Calculated properties

At the TPSS level, MgCd2ZnSe4 (space group Cm) shows a mean electron effective mass of 0.12 electron masses.
According to DFT (r2SCAN), In4GaP5 (space group Imm2) (-3.6% uniaxial strain along [001], other dimensions held) has a mean electron effective mass of 0.11 electron masses.
At the optB86b-vdW level, Sc6GaN7 (space group R-3m) (remark: doubtful: the gap is so narrow that the bands may be inverted) shows a mean electron effective mass of 0.28 electron masses.
At the DFT (PBEsol) level, ZrGeSi2O8 (space group I-4) (+1.5% biaxial strain in the (001) plane, other dimensions held) shows a mean electron effective mass of 0.40 electron masses.
At the DFT (r2SCAN) level, RbYOSe (space group Pmm2) shows a mean electron effective mass of 0.41 electron masses.
At the DFT (PBE) level, MgCaO2 (space group R-3m) (+2% biaxial strain in the (11-20) plane, other dimensions held) shows a mean electron effective mass of 0.35 electron masses.
At the PBE+D3 level, Ge3Si3N8 (space group P-6) (+1.5% biaxial strain in the (0001) plane) shows a mean electron effective mass of 0.39 electron masses.
According to PBE+D3(BJ), W2S3Se (space group P3m1) (+2% uniaxial strain along [11-20]) (remark: doubtful) has a mean electron effective mass of 0.52 electron masses.
At the DFT (PBE) level, LiAlPF (space group P63mc) shows a mean electron effective mass of 0.14 electron masses.
At the DFT (PBE) level, KH3F4 (space group R-3c) (+4.5% uniaxial strain along [1-100]) shows a mean electron effective mass of 0.61 electron masses.
According to DFT (PBEsol), Ga2AsP (space group P3m1) has a mean electron effective mass of 0.09 electron masses.
According to vdW-DF-cx, GeSi2 (space group Cm) (remark: doubtful) has a mean electron effective mass of 0.29 electron masses.
At the DFT (r2SCAN) level, Sc5InN6 (space group P2/m) (+2% uniaxial strain along [010], other dimensions held) shows a mean electron effective mass of 0.33 electron masses.
At the DFT (PBEsol) level, Hf2TiSnO8 (space group Immm) (-0.75% uniaxial strain along [010]) shows a mean electron effective mass of 0.77 electron masses.
At the DFT (r2SCAN) level, YLuAl2O6 (space group P-3m1) shows a mean electron effective mass of 0.41 electron masses.
According to DFT (PBEsol), CaPb2Ti3O9 (space group P4mm) has a mean electron effective mass of 0.72 electron masses.
According to GLLB-SC, ZrSi3O8 (space group C2/m) has a mean electron effective mass of 1.22 electron masses.
According to DFT (LDA), Hg3Zn5S8 (space group Pm) has a mean electron effective mass of 0.11 electron masses.
According to DFT (PBE), 24R-SiC (space group R3m) has a mean electron effective mass of 0.46 electron masses. Experimentally, SiC (phase not stated) has an electron mass of 0.6 m_e (mean value).
According to r2SCAN+D3(BJ), layered α-lithium aluminate (+0.75% biaxial strain in the (0001) plane) has a mean electron effective mass of 0.51 electron masses.
At the DFT (PBEsol) level, Sr2InPO6 (space group Fm-3m) shows a mean electron effective mass of 0.26 electron masses.
At the DFT (PBE) level, MnRh2O4 (space group Fd-3m) (+2.25% shear strain between [001] and [110]) (remark: doubtful) shows a mean electron effective mass of 0.66 electron masses.
At the DFT (r2SCAN) level, a 2D sheet of ZrPI (+1% biaxial strain in its plane) shows a mean electron effective mass of 0.66 electron masses.
At the DFT (LDA) level, W2SSeTe2 (space group P3m1) (-3% biaxial strain in the (0001) plane) shows a mean electron effective mass of 0.44 electron masses.
At the DFT (LDA) level, Mo2SeTe3 (space group P3m1) (+2.4% biaxial strain in the (0001) plane, other dimensions held) shows a mean electron effective mass of 0.78 electron masses.
According to DFT (PBEsol), Mg4SeTe3 (space group R3m) has a mean electron effective mass of 0.19 electron masses.
At the LAK level, WMoS3Se (space group P3m1) (-1.2% biaxial strain in the (0001) plane) shows a mean electron effective mass of 0.54 electron masses.
At the GLLB-SC level, a sheet of In5GaSe6 (-0.75% biaxial strain in its plane) shows a mean electron effective mass of 0.20 electron masses.
According to DFT (PBEsol), YSc3AlInN6 (space group Pmm2) has a mean electron effective mass of 0.35 electron masses.
At the DFT (PBEsol) level, In2GaAlO6 (space group P-6m2) (-0.75% biaxial strain in the (0001) plane) shows a mean electron effective mass of 0.24 electron masses.
According to DFT (PBE), Cs2AgBiCl6 double perovskite (space group Fm-3m) (-1.2% biaxial strain in the (111) plane) (remark: doubtful) has a mean electron effective mass of 0.37 electron masses.
According to PW91, Ge2N2O (space group Cmc21) (+1% biaxial strain in the (001) plane) has a mean electron effective mass of 0.32 electron masses.